DFT results

Formula, Functional, D-band centre of top-layer Ta relative to the Fermi level [eV]
Ta(110) under 3% of biaxial compression, r2SCAN+rVV10, 1.27